Simulation summary

Crystal; Case; Theory; Remark; Log10 of the Eyring rate per bond in s⁻¹ (80 °C, 1 mol/L of etchant)
aqueous-phase Si–Sb bond cleavage of SiF3–SbH2 by the HF2⁻ anion (cluster model of Si doped with Sb); 3 added explicit waters, c(etchant) = 1 mol/L, along the associative path; LC-ωPBE-D3(BJ)/SMD//B3LYP-D4; "this method missed its lab check; the change with temperature is unreliable"; 6.7